First-principles data

At the DFT (PBEsol) level, rutile-type TiO₂ with 4 Hf substituted for Ti per 8 formula units (single SQS, zero stress, space group Cm, ideal rutile axes with a ≤ b) (remark: the same calculation in r2SCAN+rVV10 missed its lab check; the cell is polar, so this may be a frozen ferroelectric's response; undoped rutile TiO2 comes out much too soft) shows a soft-mode frequency along a of 168 cm-1, a soft-mode frequency along b of 168 cm-1, a soft-mode frequency along c of 74 cm-1, a soft-mode share of the ionic permittivity along a of 0.47, a soft-mode share of the ionic permittivity along b of 0.47 and a soft-mode share of the ionic permittivity along c of 0.46. At the PBEsol ΔSCF on r²SCAN geometries level, a Hf atom (bonded to 5 O at 2.06 to 2.27 Å and 2 W at 3.37 to 3.47 Å; 2.0 Å into the orthorhombic Hf0.5Zr0.5O2 from the electrode's outer plane that the polarization points towards) in a stack of orthorhombic Hf₀.₅Zr₀.₅O₂ sandwiched between W(001) electrodes (remark: atoms' shifts narrowly missed their lab check; one small model of the interface; a final state screened by an electron from the metal, up to 1 eV under the poorly screened one; the oxide's binding energies are probably too high) shows a difference of the Hf 4f binding energy from that of gaseous HfF4 (the solid's counted from the Fermi level, and the gas's from the vacuum level) of -9.42 eV. According to DFT (r2SCAN), vacancy-mediated copper diffusion in cubic Al₃Sc (Pm3̄m, #221) (on the Al sublattice, in a pair with one Al vacancy) (remark: not checked against measurements) has a solute-vacancy binding energy (positive if they attract) of -0.09 eV. At the DFT (LDA) level, Hf-substituted wurtzite AlN (cation-site fraction 18.8%) with compensating cation vacancies (cation-site fraction 6.25%) (stress-free, one Al₃₆Hf₉N₄₈ SQS, homogeneous ferroelectric reversal along the path through the layered-hexagonal nonpolar reference) (remark: not checked against measurements) shows a switching barrier of 68.0 meV per formula unit, an energy of the reversed state relative to the start, with the dopants left in place of 11.4 meV per formula unit and a spontaneous polarization (half the charge switched along c) of 109.7 μC/cm². At the DD-PBE0 on HSE06 geometries level, B on Si's site next to P on Si's site in beta-Si3N4 (P63/m) (charge -1, spin 1/2, about C1 symmetry, nucleus: Si with 4 N at 1.75 to 1.79 Å, 2.52 Å from the atom with the most spin) (remark: this charge is never the stable one) shows a net spin on the atom (in its Voronoi cell) of 0.130 electrons. According to HSE06-D3(BJ)//r²SCAN+rVV10, the reaction Ni(HCOO)* + HCOOH(g) → Ni(HCOO)2* + H* (on O) at a top Ni atom (originally bonded to 5 O) on bare NiO(100) (1.38 nm² cell) (remark: not checked against measurements) has a reaction energy of the ligand's uptake of -0.68 eV. At the DFT (r2SCAN) level, an O atom (bonded to 2 Ga and 1 Zn; 2.89 Å from the defect) at interstitial H (charge +1; as a hydroxyl; nearest metals Ga at 2.4 Å, Zn at 2.6 Å, Zn at 2.7 Å, Zn at 2.8 Å and Ga at 3.2 Å) in non-crystalline In–Ga–Zn oxide with [In]:[Ga]:[Zn] = 1:3:6 (remark: such values missed their lab check; a learned potential made the glass) shows a quadrupole coupling C_Q of ¹⁷O of 5.27 MHz and a field-gradient asymmetry η of 0.39. At the DFT (r2SCAN) level, InGaZnO4 (R3m) with Ti on 6.25% of the Zn sites (7.7×10²⁰ cm⁻³) (crystal with Ga and Zn in separate layers, periodic array of neutral dopants, at the undoped r2SCAN lattice, no spin-orbit coupling) (remark: the same calculation in HSE06 missed its lab check) shows a theoretical change in the band gap (undoped host with as many electrons in jellium) of 0.000 eV, a rise of the absorption edge (undoped host with as many electrons in jellium) of 1.447 eV, an optical effective mass (undoped host with as many electrons in jellium) of 0.497 m_e and a unscreened plasma energy (undoped host with as many electrons in jellium) of 2.06 eV. At the scalar-relativistic r²SCAN level, an isolated neutral Ge–Re atom pair (lowest electronic state found, unrestricted calculation) shows a net number of unpaired spins (1.4 Å apart) of 3, a net number of unpaired spins (1.5 Å apart) of 3, a net number of unpaired spins (1.6 Å apart) of 3, a net number of unpaired spins (1.8 Å apart) of 3 and a net number of unpaired spins (2 Å apart) of 3. According to a collision-limit estimate on ωB97M-V//PBE0-D3(BJ), the gas-phase reaction SCl → S + Cl (remark: not checked against measurements) has a log10 of an upper bound on the high-pressure rate constant in s⁻¹ (200 °C) of -17.1, a log10 of an upper bound on the high-pressure rate constant in s⁻¹ (300 °C) of -11.5 and a log10 of an upper bound on the high-pressure rate constant in s⁻¹ (400 °C) of -7.6. At the LAK on r²SCAN geometries level, an In atom (neighbours O at 2.05, 2.11, 2.21 and 2.27 Å; nearest metal Zn at 2.79 Å; 2.06 Å from the defect) with the most spin in its sphere at an O vacancy (charge +1; the missing O was bonded to 2 In and 2 Zn; nearest metals Zn at 1.7 Å, In at 2.1 Å, Zn at 2.3 Å, In at 2.4 Å and In at 3.8 Å) in non-crystalline In–Ga–Zn oxide with [In]:[Ga]:[Zn] = 3:1:1 (remark: a learned potential made the glass; it may ionize in a larger cell; this form is never the stable one in HSE06) shows a net s spin on the atom (in its PAW sphere) of 0.086 electrons, a net p spin on the atom (in its PAW sphere) of 0.062 electrons and a net d spin on the atom (in its PAW sphere) of 0.009 electrons. According to r²SCAN+rVV10, an unsupported 10-cation-layer Hf₀.₅Zr₀.₅O₂ (011) slab cleaved from the monoclinic P21/c phase (Hf/Zr/Hf/Zr plane sequence, bare faces) (remark: not checked against measurements; the k-mesh can miss a band edge) has an ionisation energy (mean of both faces) of 6.28 eV, an electron affinity (mean of both faces) of 2.09 eV and a theoretical band gap (counting any surface states) of 4.20 eV. At the DFT (r2SCAN) level, a Ga atom (bonded to 4 O; 3.77 Å from the defect) at interstitial H (charge -1; as H on metal; nearest metals Zn at 1.6 Å, In at 2.0 Å, Zn at 2.5 Å, Zn at 2.5 Å and Ga at 3.0 Å) in amorphous InGaZnO₄ (a-InGaZnO₄) (remark: not checked against measurements; a learned potential made the glass; usually not the lowest form at this charge; without the cell's charged background, about 0.2 eV higher per unit of positive charge; with the core hole its sign may differ) shows an initial-state Ga 1s binding-energy shift (relative to its element's mean in the defect-free film) of -0.01 eV and an initial-state Ga 1s binding-energy shift (relative to the same atom without the defect) of -0.10 eV. At the PBE0-D3(BJ)//ωB97X-D3(BJ) level, the electron-attachment-induced cleavage of vapor-phase YCl₃(OH₂) into neutral YCl₂(OH₂) and the atomic chlorine anion (remark: not checked against measurements) shows a thermochemical threshold energy at 0 K of 2.00 eV. According to DFT (r2SCAN), diffusion of the Al vacancy along the metastable form of the coincidence interface of Al3Sc(111) with N-terminated wurtzite AlN(000-1) (matched at 4:13 surface cells, rotated by 13.9°, AlN strained by 3.2% and 3.2%) (remark: this method missed its lab check; an idealized interface; the clean interface may be only metastable) has a migration barrier (along [10-1]) of 1.41 eV, a migration barrier (along [-12-1]) of 1.41 eV, a migration barrier in the easiest direction minus the bulk's of 0.36 eV and a migration barrier in the easiest direction minus the bulk's, plus the segregation energy of -0.81 eV. At the HSE06-D3//r²SCAN+rVV10 level, TiCl₄ on the bare (112̄0) face of 4H-SiC (non-dissociative adsorption, θ = 0.93 nm⁻²) (remark: the same calculation in r2SCAN+rVV10 missed its lab check) shows an adsorption energy (negative if bound) of -3.49 eV. At the RPBE at r²SCAN's lattice level, the phosphorus–iron complex (P_N–Fe_Ga) in hexagonal GaN (charge +1, C3v symmetry, local vibrational mode: the 2nd highest of 2, 2-fold degenerate, in a phonon gap) (remark: its lab check passed, but had no case like this) shows a harmonic wavenumber of 410 cm-1. At the HSE06 on r²SCAN+rVV10 geometries level, the polar Pca2₁ phase of ZrO₂ with 3.12 cat.% Mg and compensating vacancies on 1.56% of O sites (uniform switching through the tetragonal structure, (111) film, ε_biax = +1%, one quasirandom Zr₃₁MgO₆₃ cell) shows a theoretical band gap (at the transition state) of 5.51 eV. According to B2GP-PLYP-D3(BJ)//ωB97X-D3(BJ), H-atom loss on electron ionization of gaseous MoH(CO) (products: Mo(CO)⁺ + H + 2 e⁻) (remark: not checked against measurements) has a thermochemical threshold energy at 0 K of 9.03 eV. At the r²SCAN molecular dynamics level, one impact of a neutral 14.3 eV Xe atom on clean Pt(111) surface (target at 0 K, bombarded at 45° to the normal, line of incidence 0.94 and 1.90 Å from two Pt atoms in the top surface plane, depth zero at the highest host atom, negative on the vacuum side) (remark: one trajectory, not a mean) shows a depth of the projectile (at 1.3 fs) of -4.23 Å, a depth of the projectile (at 16.5 fs) of -3.73 Å, a depth of the projectile (at 30.6 fs) of -3.27 Å, a depth of the projectile (at 44.7 fs) of -2.81 Å, a depth of the projectile (at 59 fs) of -2.35 Å and a depth of the projectile (at 74 fs) of -1.94 Å. At the transition-state theory on optB88-vdW//r²SCAN+rVV10 level, the reaction Hf(NMe2)4 → C8H23HfN4* + H* (by C-H scission; Hf(NMe2)4 = tetrakis(dimethylamido)hafnium) at a full inhibitor layer of pyrrole (bound by pyrrole → C4H4N* + ½ H2; 4.0 per nm²) on clean Cu(111) surface (1.48 nm² slab cell, gas phase at 10 Pa) (remark: not checked against measurements; assumes that the H is carried off; the inhibitors move aside, over an unknown barrier; with estimated vibrations) shows a log10 of the net rate per site in s⁻¹, ignoring competing reactions (150 °C) of -3.9, a log10 of the net rate per site in s⁻¹, ignoring competing reactions (250 °C) of -4.2 and a log10 of the net rate per site in s⁻¹, ignoring competing reactions (350 °C) of -4.4. According to optB88-vdW//rev-vdW-DF2, CHCC(O)CCHCHC(ads) → CCHCHCC(C)O(ads) + CH(ads) on Ir(111) (remark: not checked against measurements) has a reaction energy (each species adsorbed separately) of -0.22 eV. According to PBEsol ΔSCF on r²SCAN+rVV10 geometries, a surface Ti atom (bonded to 8 Si, and to Cl of the adsorbate; 0.1 Å above the adsorbate-free surface's top heavy atom; one of 2 alike) beside intact adsorbed ZrCl4 on bare C54-TiSi2(001) (coverage 0.64 per nm²) (remark: its lab check passed, but had no case like this; the thin slab distorts; the surface is metastable, as it has a lower form; partly dissociated, with a bond stretched by over 18%) has a core-level Ti 2p3/2 binding-energy shift (relative to the substrate's own line) of 0.68 eV. According to DFT (PBEsol), the close-packed step with a square microfacet (A-step) on the N termination of the (111) surface of cubic NTi (Fm3̄m, #225) (unreconstructed single-layer step, vicinal (112) surface, terrace width 6.9 Å, most stable edge termination in PBEsol at mid-range chemical potentials, lowest-coordinated atom 3-fold N, deficit of 0.33 N atoms per period relative to bulk plus terraces, for the 5-fold coordinated Ti atom (cutoff 2.53 Å)) has an outward displacement from the bulk site (normal to the vicinal surface) of -0.11 Å, a mean change in its bond lengths from the bulk of -4.2 % and a centre of its occupied d states (relative to the Fermi level) of -3.64 eV.